{"compound": "trigonal Sn4S5Se3", "space_group": "P3m1", "method": "PBE+D3(BJ)", "lattice constant a [Å]": 3.729, "lattice parameter c [Å]": 23.65}
{"compound": "YAlO3", "space_group": "R-3c", "method": "WC", "theoretical energy gap [eV]": 5.06}